Simulation summary

According to r2SCAN meta-GGA, the Sr-Ca-Au compound SrCaAu₄ (P6/mmm) has a nearest neighbours (Au–Au) of 2.73 Å, a nearest neighbours (Ca–Au) of 3.21 Å and a nearest neighbours (Sr–Au) of 3.41 Å.

According to r2SCAN+U+rVV10, VIBr3 (Pmn21) has a nearest neighbours (V–Br) of 2.29 Å and a nearest neighbours (V–I) of 2.50 Å.

At the r2SCAN meta-GGA level, the Y-Ti-Pt compound Y₂TiPt₉ (P4/mmm) shows an interband ε2 (3 eV) of 23 and an interband ε2 (5 eV) of 9.8.

According to r2SCAN+rVV10, the lithium protactinium iodide LiPaI₆ (C2) has a theoretical least direct gap of 1.45 eV and a theoretical band gap with spin-orbit coupling of 1.26 eV.